{"compound": "RbKPaCl6", "space_group": "P-31c", "method": "r2SCAN+rVV10", "DOS effective mass m_d* of the conduction band [m₀]": 28, "effective density of states at the conduction band edge at 300 K [per cm³]": 3.7e+21, "splitting between the lowest CB and the next like-spin CB [eV]": 0.00, "energy separation to the opposite-spin conduction band minimum [eV]": 0.34, "DOS effective mass m*_DOS (holes) [m₀]": 24, "effective density of states for holes at T = 300 K [per cm³]": 2.9e+21}
{"compound": "monoclinic NaMoF4 (sodium molybdenum fluoride)", "space_group": "No. 14", "method": "r2SCAN+U", "DOS effective mass m_d* of the conduction band [m₀]": 7.2, "effective density of states at the conduction band edge at 300 K [per cm³]": 4.9e+20, "splitting between the lowest CB and the next like-spin CB [eV]": 0.38, "effective mass of holes [m₀]": 4.1, "DOS effective mass m*_DOS (holes) [m₀]": 12, "effective density of states for holes at T = 300 K [per cm³]": 1.1e+21}
{"compound": "rhombohedral Y2GeI2", "space_group": "No. 166", "method": "r2SCAN+rVV10", "DOS effective mass m_d* of the conduction band [m₀]": 1.9, "effective density of states at the conduction band edge at 300 K [per cm³]": 6.7e+19, "gap to the next-higher conduction band [eV]": 2.36, "effective mass of holes [m₀]": 0.92, "DOS effective mass m*_DOS (holes) [m₀]": 2.0, "effective density of states for holes at T = 300 K [per cm³]": 6.9e+19}
{"compound": "NaPbScCl6", "space_group": "P-31c", "method": "r2SCAN+rVV10", "DOS effective mass m_d* of the conduction band [m₀]": 21, "effective density of states at the conduction band edge at 300 K [per cm³]": 2.4e+21, "gap to the next-higher conduction band [eV]": 0.00, "effective mass of holes [m₀]": 3.7, "DOS effective mass m*_DOS (holes) [m₀]": 9.0, "effective density of states for holes at T = 300 K [per cm³]": 6.8e+20}
{"compound": "sulvanite-type Cu3TaTe4", "method": "r2SCAN+rVV10", "DOS effective mass m_d* of the conduction band [m₀]": 2.3, "effective density of states at the conduction band edge at 300 K [per cm³]": 9e+19, "gap to the next-higher conduction band [eV]": 0.37, "effective mass of holes [m₀]": 0.56, "DOS effective mass m*_DOS (holes) [m₀]": 1.2, "effective density of states for holes at T = 300 K [per cm³]": 3.3e+19}
{"compound": "NaVSi2O6 pyroxene", "method": "r2SCAN+U", "DOS effective mass m_d* of the conduction band [m₀]": 17, "effective density of states at the conduction band edge at 300 K [per cm³]": 1.8e+21, "splitting between the lowest CB and the next like-spin CB [eV]": 1.21, "effective mass of holes [m₀]": 19, "DOS effective mass m*_DOS (holes) [m₀]": 20, "effective density of states for holes at T = 300 K [per cm³]": 2.3e+21}
{"compound": "tetragonal Sr2SiO3Cl2", "space_group": "No. 87", "method": "r2SCAN meta-GGA", "DOS effective mass m_d* of the conduction band [m₀]": 0.48, "effective density of states at the conduction band edge at 300 K [per cm³]": 8.2e+18, "gap to the next-higher conduction band [eV]": 0.97, "effective mass of holes [m₀]": 6.0, "DOS effective mass m*_DOS (holes) [m₀]": 8.8, "effective density of states for holes at T = 300 K [per cm³]": 6.6e+20}
{"compound": "C6H7ClINO4", "space_group": "P-1", "method": "r2SCAN+rVV10", "DOS effective mass m_d* of the conduction band [m₀]": 3.9, "effective density of states at the conduction band edge at 300 K [per cm³]": 1.9e+20, "gap to the next-higher conduction band [eV]": 0.05, "effective mass of holes [m₀]": 5.7, "DOS effective mass m*_DOS (holes) [m₀]": 9.0, "effective density of states for holes at T = 300 K [per cm³]": 6.8e+20}